Simulation summary

## Ga7AlAs8 (No. 216), Nb_{Al}, atomically ordered alloy
DD-RSH-CAM results
highest stable charge state: 1 e
lowest stable charge state q: 0.00 e

## ferroelectric orthorhombic zirconia, Si_{i}
DD-RSH-CAM results
remark: a lower state may be missing; this method missed its lab check
highest stable charge state: 4 e

## Mg3CdTe4 (No. 215), Ge_{Mg}, atomically ordered alloy
r²SCAN+rVV10 with HSE06 band edges results
remark: a further charge may be stable
highest stable charge state: 2 e
lowest stable charge state q: 0.00 e

## cubic scandium oxide, Sr_{Sc}, Wyckoff 8a site, 6-fold coordinated by O, mean neighbour distance 2.12 Å
HSE06 results
remark: not checked against measurements
highest stable charge state: 1 e